{"compound": "cleavage of the Al–N(CH3)2 bond in adsorbed Al(N(CH3)2)Cl2, yielding AlCl2* + N(CH3)2*, on Al/Rh-terminated RhAl(110)", "method": "optB88-vdW//rev-vdW-DF2", "remark": "the same calculation in rev-vdW-DF2 missed its lab check", "activation barrier from the adsorbed reactant [eV]": 0.77, "energy of the transition state relative to the gas-phase reactant [eV]": -1.66}
{"compound": "the reaction CH3C(C)OH* → CH3C(C)O* + H* on Ru/Si-terminated CsCl-type RuSi(110)", "method": "r²SCAN+rVV10//rev-vdW-DF2", "remark": "the same calculation in rev-vdW-DF2 missed its lab check", "activation barrier from the adsorbed reactant [eV]": 0.67}
{"compound": "BH2OH(ads) → BH2(ads) + OH(ads) on Mo(321)", "method": "RPBE//rev-vdW-DF2", "activation barrier from the adsorbed reactant [eV]": 0.29, "energy of the transition state relative to the gas-phase reactant [eV]": -0.98}
{"compound": "elementary step CH3CCH* + * → CH3C* + CH* on Si-terminated Mo3Si(110)", "method": "RPBE//rev-vdW-DF2", "activation barrier from the adsorbed reactant [eV]": 1.14, "energy of the transition state relative to the gas-phase reactant [eV]": -0.24}
{"compound": "H-transfer step from adsorbed CH3NH2 to the Ir(111) surface, CH3NH2* → CH2NH2* + H*", "method": "r²SCAN+rVV10//rev-vdW-DF2", "remark": "the same calculation in rev-vdW-DF2 missed its lab check", "activation barrier from the adsorbed reactant [eV]": 0.85, "energy of the transition state relative to the gas-phase reactant [eV]": -0.88}
{"compound": "elementary step CH2C(C)CH2* + * → CH2CC* + CH2* on Al-terminated RuAl(100)", "method": "r²SCAN+rVV10//rev-vdW-DF2", "remark": "the same calculation in rev-vdW-DF2 missed its lab check", "activation barrier from the adsorbed reactant [eV]": 2.34}
{"compound": "CH2NH* → CH2N* + H* on Ni/Si-terminated NiSi(111)", "method": "optB88-vdW//rev-vdW-DF2", "remark": "the same calculation in rev-vdW-DF2 missed its lab check", "activation barrier from the adsorbed reactant [eV]": 1.54, "energy of the transition state relative to the gas-phase reactant [eV]": -0.86}
{"compound": "bond scission in SiBrCl* yielding SiBr* + Cl* on Si-terminated HfSi(210) (axes chosen so that b < c < a)", "method": "r²SCAN+rVV10//rev-vdW-DF2", "remark": "the same calculation in rev-vdW-DF2 missed its lab check", "activation barrier from the adsorbed reactant [eV]": 0.18}
{"compound": "elementary step COH* + * → CO* + H* on NbSi2(10-12) with Si termination", "method": "RPBE//rev-vdW-DF2", "activation barrier from the adsorbed reactant [eV]": 0.58}
{"compound": "the reaction Sc(acac)* → Sc* + acac* on Al/Sc-terminated Al3Sc(111)", "system": "acac: acetylacetonate", "method": "RPBE//rev-vdW-DF2", "remark": "an earlier saddle may be higher", "activation barrier from the adsorbed reactant [eV]": 2.52}
{"compound": "O-transfer step from adsorbed CH3C(O)CHO to the Cu(111) surface, CH3C(O)CHO* → CH3C(CH)O* + O*", "method": "rev-vdW-DF2", "remark": "this method missed its lab check", "activation barrier from the adsorbed reactant [eV]": 1.45, "energy of the transition state relative to the gas-phase reactant [eV]": 0.32}
{"compound": "CoSi2(111) surface reaction SiI3N(C(CH3)(NCH(CH3)2))(CH(CH3)2) → iPr-amd + SiI3 (Si termination, all species adsorbed)", "system": "iPr-amd: N,N'-diisopropylacetamidinate", "method": "optB88-vdW//rev-vdW-DF2", "remark": "the same calculation in rev-vdW-DF2 missed its lab check; a lower, chelated state may have been missed", "activation barrier from the adsorbed reactant [eV]": 2.03}